First-principles data

We ran LAK on r²SCAN geometries on an In atom (bonded to 7 O; 3.69 Å from the defect) at interstitial H (charge +1; as a hydroxyl; nearest metals Zn at 2.4 Å, Zn at 2.4 Å, In at 2.5 Å, Ga at 2.6 Å and Ga at 2.9 Å) in amorphous InGaZnO4 cooled from the melt at 3 K/ps (remark: such values missed their lab check, which had only other elements; a learned potential made the glass; includes a lasting rearrangement of the glass) and found that its indium-115 quadrupolar coupling C_Q is -142 MHz.